First-principles data

1. clean monoclinic HfO₂(1̄11) slab, surface Hf atom (bonded to 6 O, and to C of the adsorbate; 1.4 Å below the adsorbate-free surface's top heavy atom) beside intact adsorbed acetylacetone (enol), coverage 0.76 per nm²: HSE06 ΔSCF on r2SCAN+rVV10 geometries (remark: its lab check passed, but had no case like this; its calibration, in a metal, may not carry over; at best metastable, as a reacted form is lower; less sure for a transition metal in a compound) Hf 4f7/2 core-electron binding energy (CEBE) from the adsorbate-free substrate's vacuum level on a scale anchored to one measured line 21.56 eV